Q: What does r²SCAN give for a Zn atom (bonded to 4 O; 2.96 Å from the defect) at interstitial H (charge -1; as H on metal; nearest metals Ga at 1.6 Å, Zn at 2.5 Å, Zn at 3.0 Å, Zn at 3.1 Å and Zn at 3.2 Å) in a-Ga-Zn-O (cation ratio Ga:Zn = 2:1) (remark: not checked against measurements; a learned potential made the glass; usually not the lowest form at this charge; without the cell's charged background, about 0.2 eV higher per unit of positive charge; with the core hole its sign may differ)?
A: The initial-state Zn 1s core-level shift (CLS) from the mean Zn binding energy in the defect-free film is 0.57 eV and the initial-state ΔBE(Zn 1s) vs. the same atom without the defect is 0.35 eV.